When TS2 of the aqueous Ga(OH)₂(H₂O)-PH₂ + H2O reaction (Ga–P cleavage, cluster model of GaP) (1 further explicit water, in pure water, hydrolysis; at this point: Ga-O forms and Ga-P breaks) is calculated with B3LYP-D4/C-PCM, the Ga–P(leaving group) distance is 2.736 Å, the imaginary frequency (absolute value) is 83 cm-1, the r(Ga–O, forming) is 2.088 Å and the ∠(forming bond, bond to LG) is 81 degrees.